Within PET-OMAD-S (machine-learned potential), a neutral vacancy on the calcium sublattice (VCa) in Al2CaSi2 (P-3m1, #164) (+1% biaxial (0001) strain, 30-atom supercell, elemental reference states) is found to have a formation energy E_f of 3.6 eV. A neutral vacancy on the nitrogen sublattice (VN) (next to 4 Sc and 2 Y) in AlN6Sc2Y3 (P2/m, #10) (vs. pure elements, 24 atoms/cell) was studied in DFT (PBEsol) (remark: doubtful: it includes the strain energy of another functional's geometry), where its formation energy E_f equals 3.6 eV. Within DFT (LDA), a neutral vacancy on the germanium sublattice (VGe) (site 2 of 2) in GeSi2 (P3m1, #156) (24-atom host supercell, Ge-rich regime) (remark: doubtful: it includes the strain energy of another functional's geometry) is found to have a formation energy E_f of 2.6 eV. A neutral tellurium-on-antimony antisite defect (TeSb) (site 3 of 3) in BiSbTe2 (P3m1, #156) (vs. pure elements, 36 atoms/cell) was studied in PET-MAD-S 1.6 (machine-learned potential) (remark: doubtful: it relaxed to a cell whose proportions differ from the given one's by over 8%), where its formation energy E_f equals -0.1 eV. Within DFT (LDA), a neutral native gallium interstitial (Ga_{i}) in GaInN2 (Cm, #8) (vs. pure elements, 36 atoms/cell) (remark: doubtful: it includes the strain energy of another functional's geometry) is found to have a formation energy E_f of 5.2 eV. A neutral vacancy on the oxygen sublattice (VO) (site 1 of 2) in LiN3Na2O6 (Cm, #8) (vs. pure elements, 24 atoms/cell) was studied in MACE-MPA-0 (machine-learned potential), where its formation energy E_f equals 2.9 eV. Within DFT (PBE), a neutral vacancy on the nitrogen sublattice (VN) (next to 2 Al) in AlIn2N3 (Cmc2_1, #36) (vs. pure elements, 24 atoms/cell) is found to have a formation energy E_f of 2.8 eV. A neutral vacancy on the tantalum sublattice (VTa) in sodium tetrathiotantalate (P-43m, #215) (vs. pure elements, 32 atoms/cell) was studied in PET-OMat-S (machine-learned potential), where its formation energy E_f equals 9.3 eV. Within MACE-MPA-0 (machine-learned potential), a neutral carbon-on-silicon antisite defect (CSi) in C3Si2Ti (I-4m2, #119) (vs. pure elements, 54 atoms/cell) is found to have a formation energy E_f of 3.6 eV. Within PBE+D3, a neutral vacancy on the magnesium sublattice (VMg) (site 1 of 2) in Mg3O4Zn (C2/m, #12) (vs. pure elements, 32 atoms/cell) (remark: doubtful: it includes the strain energy of another functional's geometry) is found to have a formation energy E_f of 8.0 eV. Within DFT (PBE), a neutral vacancy on the arsenic sublattice (VAs) (site 3 of 3) in Al2As3Ga2Sb (R3m, #160) (vs. pure elements, 32 atoms/cell) (remark: doubtful) is found to have a formation energy E_f of 2.8 eV. A neutral In-on-Sc antisite (site 2 of 2) in Sc3In2N5 (C2/m) (30-atom cell, from the pure elements) was studied in DFT (LDA) (remark: doubtful: it includes the strain energy of another functional's geometry), where its formation energy E_f equals 4.7 eV. Within MACE-MPA-0+D3(BJ) (machine-learned potential), a neutral zinc-on-silicon antisite defect (ZnSi) in zinc metasilicate (R32, #155) (vs. pure elements, 40 atoms/cell) is found to have a formation energy E_f of 5.3 eV. A neutral native bismuth interstitial (Bi_{i}) in Bi3Sr4 (I-43d, #220) (28-atom host supercell, Sr-rich regime) was studied in DFT (PBEsol), where its formation energy E_f equals 2.7 eV. Within PBE+D3, a neutral vacancy on the tellurium sublattice (VTe) (site 3 of 4) in BiS2Sb3Te4 (Cm, #8) (vs. pure elements, 30 atoms/cell) (remark: doubtful: it includes the strain energy of another functional's geometry) is found to have a formation energy E_f of 1.5 eV. A neutral vacancy on the tellurium sublattice (VTe) (6-fold site) in Ge2SeSnTe2 (P3m1, #156) (vs. pure elements, 24 atoms/cell) was studied in DFT (PBEsol), where its formation energy E_f equals 1.8 eV. Within DFT (PBEsol), a neutral vacancy on the niobium sublattice (VNb) in C2HfNb (R-3m, #166) (vs. pure elements, 28 atoms/cell) is found to have a formation energy E_f of 6.9 eV. A neutral Cu-on-Ni antisite in Ni2CuAl3 (Cmmm) (24-atom cell, from the pure elements) was studied in DFT (PBEsol), where its formation energy E_f equals 0.9 eV. A neutral interstitial argon atom (Ar_{i}) in 2H-GeSi (36-atom host supercell, Si-rich regime) was studied in DFT (r2SCAN), where its formation energy E_f equals 4.6 eV. Within DFT (PBE), a neutral manganese-on-tellurium antisite defect (MnTe) in MnTe2Zr6 (P31m, #157) (vs. pure elements, 27 atoms/cell) is found to have a formation energy E_f of 2.7 eV. A neutral nickel-on-silicon antisite defect (NiSi) in delta-dinickel silicide (24-atom host supercell, Si-rich regime) was studied in PET-OMat-S (machine-learned potential), where its formation energy E_f equals 2.6 eV. A neutral molybdenum-on-aluminum antisite defect (MoAl) (next to 10 Al and 2 Mo) in Al5Mo (R-3c, #167) (48-atom host supercell, Mo-rich regime) was studied in MACE-MPA-0 (machine-learned potential), where its formation energy E_f equals 0.0 eV. A neutral antimony-on-gallium antisite defect (SbGa) in Al4GaSb5 (Cm, #8) (vs. pure elements, 50 atoms/cell) was studied in DFT (PBEsol), where its formation energy E_f equals 1.6 eV. A neutral titanium-on-niobium antisite defect (TiNb) in NbS4Ti (P-6m2, #187) (vs. pure elements, 24 atoms/cell) was studied in SCAN (remark: doubtful: it includes the strain energy of another functional's geometry), where its formation energy E_f equals -0.4 eV. A neutral Te-on-Bi antisite in BiSbSe2Te (R3m) (35-atom cell, from the pure elements) was studied in revTPSS (remark: doubtful: it includes the strain energy of another functional's geometry), where its formation energy E_f equals 1.7 eV. Within DFT (PBEsol), a neutral O vacancy (site 3 of 4) in BiAsO4 (P21/c) (24-atom cell, from the pure elements) is found to have a formation energy E_f of 1.6 eV. A neutral He interstitial in TiOsP (P31m) (27-atom cell, from the pure elements) was studied in DFT (PBEsol), where its formation energy E_f equals 3.2 eV. Within DFT (PBEsol), a neutral vacancy on the magnesium sublattice (VMg) (site 1 of 3) in Mg5O6Zn (Cmmm, #65) (vs. pure elements, 24 atoms/cell) is found to have a formation energy E_f of 7.8 eV. A neutral Sb-on-In antisite (next to 1 As and 3 Sb) in In2AsSb (P3m1) (36-atom cell, from the pure elements) was studied in DFT (r2SCAN) (remark: doubtful), where its formation energy E_f equals 1.7 eV. A neutral antimony-on-arsenic antisite defect (SbAs) in AsIn4Sb3 (P-43m, #215) (vs. pure elements, 32 atoms/cell) was studied in vdW-DF-cx (remark: doubtful: it includes the strain energy of another functional's geometry), where its formation energy E_f equals 0.2 eV. A neutral Bi vacancy in NaBiTi2O6 (R3) (40-atom cell, from the pure elements) was studied in DFT (r2SCAN), where its formation energy E_f equals 5.6 eV. Within PET-OMAD-S (machine-learned potential), a neutral H interstitial in Ge3Si7 (P1) (30-atom cell, Ge-rich) is found to have a formation energy E_f of 1.2 eV.